DFT results

nitrogen substituting for oxygen together with added hydrogen near the amorphous HfO2/amorphous In3GaZn2O8 interface, depth in a-In3GaZn2O8 = 0.5 Å, relative to interface 1 / r2SCAN (remark: one site in one model; includes a wider rearrangement of the stack; not checked against measurements) / binding energy (positive if bound) relative to interstitial H 6.3 Å into the amorphous In3GaZn2O8 (Fermi level at mid-gap of amorphous In3GaZn2O8): 0.76 eV / binding energy (positive if bound) relative to interstitial H 6.3 Å into the amorphous In3GaZn2O8 (Fermi level at the CBM of amorphous In3GaZn2O8): 1.44 eV